| Crystal | Symmetry | Functional | States at the Fermi level [per eV per atom] |
|---|---|---|---|
| SrMnRuAs2 | I-4m2 | r2SCAN | 0.44 |
| InTa2Te4 | Imm2 | r²SCAN+rVV10 | 0.49 |
| Zr2Mo | Fd-3m | r2SCAN | 0.89 |
| orthorhombic Er5Si4 | - | r2SCAN | 0.68 |